Calculated properties

Q: What does a mean-field microkinetic model on rev-vdW-DF2 (worse than guessing on published processes) give for thermal ALD of Ni2Si on Ni-terminated δ-Ni2Si(100) (axes b < a < c) from Ni(tmeda)Cl2, then SiH3CH3 (doses: 10 Pa for 2 s then 100 Pa for 10 s, with 5 s purges, tmeda: tetramethylethylenediamine) (remark: this model missed its lab check; growth from the precursor alone may be false; the model has no sink for the precursor's carbon, so any that stays limits growth; some by-products' volatility is assumed; saturation is unsure, as dense layers rebuild the surface; by-products leave only because the model's crowding weakens their binding; self-limited growth, off the film's composition; the amount may depend on the film's assumed reach)?
A: The net Ni growth per cycle (100 °C) is 21 atoms/nm² and the net Si growth per cycle (100 °C) is 41 atoms/nm².

Q: What does a mean-field microkinetic model on RPBE//rev-vdW-DF2 (worse than guessing on published processes) give for thermal atomic layer deposition of NiSi on the Ni/Si-terminated NiSi(111) surface with sequential pulses of cyclopentadienylnickel nitrosyl and SiH₂I₂ (doses: 10 Pa for 2 s then 100 Pa for 10 s, with 5 s purges) (remark: this model missed its lab check; the model has no sink for the precursor's carbon, so any that stays limits growth; some by-products' volatility is assumed; saturation is unsure, as dense layers rebuild the surface; no growth of NiSi, with solid Si3N4 favoured; that may be false, as this functional puts deposition too far uphill)?
A: The net Ni growth per cycle (200 °C) is 0.00 atoms/nm² and the net Si growth per cycle (200 °C) is 0.00 atoms/nm².

Task: estimate the a mean-field microkinetic model on RPBE//rev-vdW-DF2 (worse than guessing on published processes) result for thermal ALD of NiSi2 on Si-terminated NiSi2(111) from Ni(CO)4, then Si2H6 (doses: 10 Pa for 2 s then 100 Pa for 10 s, with 5 s purges) (remark: this model missed its lab check; growth from the precursor alone may be false; the model has no sink for the precursor's carbon, so any that stays limits growth; no growth of NiSi2; that may be false, as this functional puts deposition too far uphill).
Answer: net Ni growth per cycle (400 °C) 0.00 atoms/nm² and net Si growth per cycle (400 °C) 0.00 atoms/nm²